Computed values

1. freestanding Hf0.5Zr0.5O2 membrane with (110) faces and 3 cation layers, derived from the tetragonal P42/nmc polymorph, indexed on a 3.6 × 3.6 × 5.2 Å cell, Hf and Zr in alternate planes, bare: r²SCAN+rVV10 (remark: not checked against measurements; the film left that phase as it relaxed, and what it became depends on the search) ⟨M–O⟩ bond length of 2-coordinated surface O atoms 2.02 Å, mean QTAIM charge of surface O with 2 nearest-neighbour cations -1.27 e, ⟨M–O⟩ bond length of 3-coordinated surface O atoms 2.10 Å, mean QTAIM charge of surface O with 3 nearest-neighbour cations -1.32 e
2. substrate-free HfO2 film with a thickness of 8 cation layers, cut parallel to the (101) plane of the polar Pca21 crystal, polar axis c, at +1.5% biaxial strain, with 1 × (OH⁻ added on the positive face and H⁺ added on the negative face) per 37 Å² cell: r²SCAN+rVV10 (remark: not checked against measurements) mean cation–O bond length for 2-coordinate O on the positively polarized surface 1.97 Å, average Bader charge on O atoms bonded to 2 cations at the positively polarized surface -1.23 e, mean cation–O bond length for 3-coordinate O on the positively polarized surface 2.11 Å, average Bader charge on O atoms bonded to 3 cations at the positively polarized surface -1.30 e, mean metal–OH distance for OH bonded to 1 metal atom at the positive polar face 1.93 Å, mean q_Bader of OH bound to 1 cation (P+ surface) -0.63 e
3. freestanding ZrO2 membrane with (110) faces and 6 cation layers, derived from the tetragonal P42/nmc polymorph, indexed on a 3.6 × 3.6 × 5.2 Å cell, with 1 × (O added as a peroxide) on each face per 26 Å² cell: r²SCAN+rVV10 (remark: not checked against measurements; it may have no barrier to the lower form; only metastable) ⟨M–O⟩ bond length of 2-coordinated surface O atoms 2.03 Å, mean QTAIM charge of surface O with 2 nearest-neighbour cations -1.23 e, ⟨M–O⟩ bond length of 4-coordinated surface O atoms 2.24 Å, mean QTAIM charge of surface O with 4 nearest-neighbour cations -1.34 e, mean bond length of peroxide O bound to 2 cations (at the surface) 2.24 Å, mean Bader charge of peroxide O bound to 2 cations (at the surface) -0.69 e